Calculated properties

Compound & Space group & Case & Functional & Energy relative to the unstrained cell [meV/atom] & Uniaxial stress, positive in tension [GPa] \\
\hline
Mg4Sn3GeAs8 & No. 1 & uniaxial strain ε = -1% along [001] & PET-OMat-S (machine-learned potential) & 0.565 & -0.626 \\